DFT results

tetragonal Mg2Zn3O5 in #119; DD-r²SCANH; calculated energy band gap 4.1 eV [experiment: Zn0.6Mg0.4O (alloy, wurtzite, P63mc): optical gap = 4.35 eV (film, 298 K, direct-gap plot, excitonic edge, barrier layer, optical transmittance)]
TaCo2B2 in I4/mmm; DFT (PBEsol); calculated energy band gap 0.0 eV
trigonal ZrPd2O6 in #162; ωB97X; calculated energy band gap 7.7 eV
rock-salt LaAs in #225; rev-vdW-DF2; calculated energy band gap 0.0 eV
orthorhombic ZnIn2O4 in #63; HISS; calculated energy band gap 3.5 eV
HfNb2RuN4 in P3m1; HSE12+SOC; calculated energy band gap 0.0 eV
monoclinic Sr2Pt2Si3Ge3 in #5; HSEsol; calculated energy band gap 0.0 eV
tetragonal Ti4Zn3Hg in #139; hybrid DFT (HSE06); calculated energy band gap 0.0 eV